DFT results

When HfNbAsP (P6₃mc) is calculated with hybrid DFT (HSE06), the density of states within about 0.2 eV of the Fermi energy is 0.365 states/eV per atom.
We ran r2SCAN+SOC on SrLaSbS (R3m) (on the lattice of SrLaAsS) and found that its density of states within about 0.2 eV of the Fermi energy is 0.041 states/eV per atom.
When InTlSe₂ (R3m) is calculated with AM05, the density of states within about 0.2 eV of the Fermi energy is 0.164 states/eV per atom and the mean magnitude of the group velocity on the Fermi surface is 5.290 10⁵ m/s.
We ran DFT (PBEsol) on NbVW (P3̄m1) (+3.6% shear strain between [0001] and [1-100]) and found that its density of states within about 0.2 eV of the Fermi energy is 1.064 states/eV per atom, its elastic strain energy is 3.627 meV/atom and its shear stress is 2.356 GPa.
When LaZrPd₂Sb₂ (P3̄m1) is calculated with DFT (PBEsol), the density of states within about 0.2 eV of the Fermi energy is 0.543 states/eV per atom, the GH is 39.85 GPa, the Young's modulus E in the Hill approximation is 106.0 GPa, the elastic constant C11 is 197.7 GPa, the elastic constant C12 is 86.30 GPa and the elastic constant C13 is 69.92 GPa.
When Ag₃In (Pmm2) is calculated with DFT (PBEsol) (remark: doubtful: the k-mesh, or the interpolation on it, may be too coarse), the density of states within about 0.2 eV of the Fermi energy is 0.281 states/eV per atom.
When ScTiMn4 (F-43m) (-2% biaxial strain in the (111) plane) is calculated with mBEEF (remark: doubtful), the density of states within about 0.2 eV of the Fermi energy is 0.778 states/eV per atom, the spin polarization near the Fermi level is 34.84 % and the highest spin magnetic moment among all atomic sites is 2.018 Bohr magnetons.
We ran hybrid DFT (HSE06) on NiAg2In4 (R-3m) and found that its density of states within about 0.2 eV of the Fermi energy is 0.398 states/eV per atom.
When HfPt₂Ga (P6₃/mmc) (-0.75% biaxial strain in the (11-20) plane) is calculated with SCAN, the density of states within about 0.2 eV of the Fermi energy is 0.372 states/eV per atom.
When MgPd₂Ag (Fm3̄m) is calculated with DFT (PBEsol), the density of states within about 0.2 eV of the Fermi energy is 0.198 states/eV per atom, the mean magnitude of the group velocity on the Fermi surface is 9.436 10⁵ m/s, the GH is 28.31 GPa, the Young's modulus E in the Hill approximation is 79.24 GPa, the elastic constant C11 is 136.1 GPa and the elastic constant C12 is 129.0 GPa.
We ran r2SCAN+SOC on Zr₂InN (P6₃/mmc) (+0.75% uniaxial strain along [0001]) and found that its density of states within about 0.2 eV of the Fermi energy is 0.400 states/eV per atom, its elastic strain energy is 0.553 meV/atom and its axial stress under uniaxial loading (tensile positive) is 1.319 GPa.
We ran DFT (r2SCAN) on TaPt₈ (I4/mmm) (+1.6% uniaxial strain along [100]) and found that its density of states within about 0.2 eV of the Fermi energy is 0.820 states/eV per atom, its elastic strain energy is 2.436 meV/atom and its axial stress under uniaxial loading (tensile positive) is 3.111 GPa.